Simulation summary

| Compound | Space group | Functional | Result |
|---|---|---|---|
| NiPdRuSi₆ | #44 | optB88-vdW | average DOS within approximately ±0.2 eV of the Fermi level 0.264 states/eV per atom |
| ordered In₀.₅Ga₀.₅Se | #186 | vdW-DF-cx | electron band mass 0.07 m0 |
| CsHClF | Ima2 | HSE06@PBE | calculated minimum vertical band gap 6.636 eV |
| RhMn₃N | #221 | PET-OMat-S (machine-learned potential) | ΔHf -0.30 eV/atom |